Formula & Method & Remark & Calculated insulator band gap [eV] \\
\hline
film of a-Hf$_{0.7}$Tb$_{0.3}$O$_{1.85}$ on GaN & dielectric-dependent PBE0 & a learned potential made the glass; 4f levels left out & 6.053 \\